Simulation summary

With DFT (r2SCAN), we obtain for a neutral niobium-site vacancy (V$_\text{Nb}$) in half-Heusler NbIrSn (Nb-rich conditions) a ΔE$_f$ of 4.7 eV. Calculations on monoclinic RbVP$_2$S$_7$(001) surface in C2 (outermost layer half a layer of Rb, subsurface S, from the bulk band edges) with hybrid DFT (HSE06) yield an ionization energy of 5.1 eV.